Crystal & Space group & Case & Functional & Remark & Result \\
\hline
CaF$_4$Zn & C2/c & neutral Cu$_{i}$, 24-atom cell & HSE06 & doubtful & calculated largest E$_g$ near the Fermi energy 1.838 eV \\
cesium hexaiodostannate(IV) double perovskite & - & neutral V$_{Cs}$, 36-atom cell & PBE & - & avg. 1NN radial relaxation around the defect (+ outward, − inward) 0.064 Å; maximum displacement of a host atom from its unrelaxed position 0.067 Å \\
NbS$_5$Se$_3$W$_3$ & Cm & 2D slab, 2 layers & PBE+D3(BJ) & doubtful & WF 5.5 eV \\
MgO$_6$Sn$_2$Zn & R3 & - & HSE06+D3(BJ) & - & calculated largest E$_g$ near the Fermi energy 3.763 eV; calculated occupied-unoccupied gap 3.763 eV \\
As$_3$GaIn$_2$ & - & (11-20) surface slab, about 11 Å thick ({110} on the underlying cubic axes) & r2SCAN+D4 & - & conduction band minimum below the vacuum level 4.2 eV \\
ZrTiN2 & Cmmm & neutral Zr vacancy (site 1 of 2), 32-atom cell & LDA & - & mean density of states in a window of roughly ±0.4 eV centred on E$_F$ 0.376 states/eV per atom \\
Ga5PAs4 & R3m & (11-20) surface, 4.0 Å film & LDA & - & IP 5.4 eV \\
K4ZnAs2 & R-3m & (11-20) surface, 14.2 Å film & PBE0@PBE & - & calculated E$_g$ 1.6 eV \\